rutile SnO2, N–N defect pair (N_O–N_O), charge +2, spin 1, about C1 symmetry, nucleus: Sn with 5 O at 2.01 to 2.06 Å and 1 N at 2.34 Å, 2.34 Å from the atom with the most spin / DD-PBE0 on HSE06 geometries (remark: the isotropic part lacks core polarization) / isotropic ¹¹⁹Sn hyperfine coupling constant A_iso -228 MHz / anisotropic ¹¹⁹Sn hyperfine coupling constant b (A∥ = a + 2b) -21.3 MHz